{"compound": "defect chalcopyrite Ga2S4Zn", "experimental value": "density 3.8 g/cm³ (thiogallate)", "method": "r2SCAN+rVV10", "density [g/cm³]": 3.84, "energy above competing phases [meV/atom]": -32, "cohesive energy [eV/atom]": 3.76}
{"compound": "tetragonal CuTi2", "space_group": "I4/mcm, tetragonal", "method": "r2SCAN+rVV10", "net magnetic moment [μB per atom]": 0.00}
{"compound": "tetragonal SnZr2", "space_group": "P4/nmm, tetragonal", "method": "PBEsol", "logarithmic mean energy of the phonons that couple [meV]": 13.3, "London penetration depth without defects [nm]": 66, "coherence length without defects [nm]": 626, "product of λ and the phonons' mean square energy [meV²]": 130}
{"compound": "rhombohedral Pr3Pt2", "space_group": "R-3, rhombohedral", "method": "r2SCAN+rVV10", "spin polarisation of the current, negative for the minority spin [%]": 0.0, "root-mean-square Fermi velocity [10⁵ m/s]": 2.20, "lowest plasma frequency of any direction [eV]": 2.11, "resistivity times mean free path [10⁻¹⁶ Ω m²]": 26.7, "resistivity times mean free path, along the best axis [10⁻¹⁶ Ω m²]": 26.1, "resistivity times mean free path, along the worst axis [10⁻¹⁶ Ω m²]": 26.9}